r2SCAN+rVV10 run on AlN(10-10) (clean surface), surface Al atom (bonded to 3 N, and to F of the adsorbate; 0.2 Å below the adsorbate-free surface's top heavy atom; one of 2 alike) beside intact adsorbed hexafluoroacetylacetone (enol), coverage 1.08 per nm² (remark: at best metastable, as a reacted form is lower) finished: length of the shortest aluminum–nitrogen bond = 1.75 Å, d_max(Al–N) = 1.86 Å, substrate–adsorbate bond distance d(Al–F) = 1.97 Å